Simulation summary

Formula & Case & Functional & Remark & Result \\
\hline
clean Mo(110) surface & band of the antisymmetric stretch of H bonded to B and Mo (mixed with the symmetric stretch of H bonded to B and Mo; one mode per cell) at the reacting site after the step BH3 → BH2* + H*, 1.1 nm² per periodic cell & r²SCAN+rVV10 & not checked against measurements; the product may have lower forms & surface-normal component of the infrared intensity per cell 3.8 km/mol \\
amorphous SiO2 with 4.1 OH/nm² & band of the Si-O stretch of OH bonded to Si (3 modes per cell) at the reacting site before the step O-H* + SiMe3Cl → O-SiMe3* + HCl, 1.5 nm² per periodic cell & rev-vdW-DF2 & not checked against measurements; one small patch, and a learned potential made the glass & surface-normal component of the infrared intensity per cell 180 km/mol \\
hydrogen-terminated silicon (100)-(2×1) with one hydrogen atom at each end of every dimer & band of the umbrella of CH3 bonded to Si (3 modes per cell) at the reacting site after the step Si-H* + SiMe3Cl → Si-SiMe3* + HCl, 1.2 nm² per periodic cell & DFT-PBEsol & not checked against measurements; the product may have lower forms & surface-normal component of the infrared intensity per cell 4.4 km/mol \\
amorphous InGaZnO4 with 6.9 OH per nm² & band of the Ga-O stretch of OH bonded to Ga (mixed with the bend of OH bonded to two Zn; the lower in wavenumber of 2 such; 2 modes per cell) at the reacting site before the step O-H* + HfCl4 → O-HfCl3* + HCl, 1.2 nm² cell & r²SCAN+rVV10 & not checked against measurements; one small patch, and a learned potential made the glass & surface-normal component of the infrared intensity per cell 25 km/mol \\
aminated monoclinic HfO2(001) with 3.8 bridging NH2 and 3.8 bridging OH per nm² & band of the Mo-Cl stretch of Cl bonded to Mo (mixed with the skeletal bend at Hf bonded to N and six O; one mode per cell) at the reacting site after the step N-H* + MoO2Cl2 → N-MoO2Cl* + HCl, 1.1 nm² per periodic cell & r²SCAN+rVV10 & not checked against measurements; the product may have lower forms; less sure, as it couples to atoms that were held & surface-normal component of the infrared intensity per cell 24 km/mol \\
bare GaN(10-10) surface & band of the rock of CH3 bonded to N (mixed with the antisymmetric deformation of CH3 bonded to N; the highest in wavenumber of 3 such; 4 modes per cell) at the reacting site after the step Hf(NMe2)4 → Hf(NMe2)3* + NMe2*, 1.0 nm² per periodic cell & DFT-PBEsol & not checked against measurements; the product may have lower forms; rough, from few k-points & in-plane IR intensity per cell (x + y) 11 km/mol \\
OH-terminated α-Al2O3(0001) with 15.3 bridging OH nm⁻² & band of the rock of CH3 bonded to Si (mixed with the bend of OH bonded to two Al; the highest in wavenumber of 3 such; 3 modes per cell) at the reacting site before the step O-SiMe3* + TiCl4 → O-TiCl3* + SiMe3Cl (earlier: SiMe3(NMe2) binds at O-H and loses NMe2 as HNMe2), 1.4 nm² per periodic cell & r²SCAN+rVV10 & not checked against measurements & surface-normal component of the infrared intensity per cell 20 km/mol \\
otherwise clean Si0.25Ge0.75(001)-2×1 & band of the Si-H stretch of SiH bonded to two Ge and Si (one mode per cell) at the reacting site before the step H* + H* → H2(g) (at neighbouring atoms of two dimers in one row (Si-H and Si-H)), 2.5 nm² cell & r²SCAN+rVV10 & not checked against measurements & surface-normal component of the infrared intensity per cell 16 km/mol \\
clean Ru(0001) surface & band of the umbrella of CH3 bonded to N (mixed with the antisymmetric deformation of CH3 bonded to N; 2 modes per cell) at the reacting site before the step NMe2* → MeN=CH2* + H* (earlier: NMe2 is adsorbed alone), 1.0 nm² per periodic cell & rev-vdW-DF2 & not checked against measurements & surface-normal component of the infrared intensity per cell 3.1 km/mol \\
(0001) surface of β-Si3N4 bearing 6.0 NH2 and 6.0 NH per square nanometer & band of the umbrella of CH3 bonded to C (6 modes per cell) at the reacting site after the step N-H* + Mo(NtBu)2(NMe2)2 → N-Mo(NtBu)2(NMe2)* + HNMe2, 1.5 nm² per periodic cell & DFT-PBEsol & not checked against measurements; the product may have lower forms & surface-normal component of the infrared intensity per cell 18 km/mol \\
zinc-blende ZnS(110), with one H2S for each top Zn, a third of them split into SH and H & band of the S-H stretch of hydrogen-bonded SH2 bonded to Zn (the lower in wavenumber of 2 such; one mode per cell) at the reacting site before the step S-H* + HfCl4 → S-HfCl3* + HCl, 1.2 nm² cell & rev-vdW-DF2 & not checked against measurements & surface-normal component of the infrared intensity per cell 0.1 km/mol \\
H-terminated diamond(111) (one H per surface C atom) & band of the rock of CH3 bonded to N (mixed with the antisymmetric N-C stretch of CH3 bonded to N; the 3rd highest in wavenumber of 4 such; 6 modes per cell) at the reacting site after the step C-H* + Hf(NMe2)4 → C-Hf(NMe2)3* + HNMe2, 0.9 nm² per periodic cell & DFT-PBEsol & not checked against measurements; the product may have lower forms; rough, from few k-points & in-plane IR intensity per cell (x + y) 11 km/mol \\
(110) surface of GaAs with one OH group bonded to each outermost gallium and one hydrogen atom to each outermost arsenic & band of the O-H stretch of weakly hydrogen-bonded OH bonded to Ga (one mode per cell) at the reacting site after the step O-H* + SiMe3(NMe2) → O-SiMe3* + HNMe2, 1.4 nm² per periodic cell & rev-vdW-DF2 & not checked against measurements; the product may have lower forms & surface-normal component of the infrared intensity per cell 35 km/mol \\
clean Ir(111) surface & band of the bend of CH bonded to two C and Ir (the 2nd highest in wavenumber of 5 such; one mode per cell) at the reacting site after the step RuCp2 → Ru(C5H5)* + C5H5*, 1.0 nm² per periodic cell & rev-vdW-DF2 & not checked against measurements; the product may have lower forms & surface-normal component of the infrared intensity per cell 0.0 km/mol \\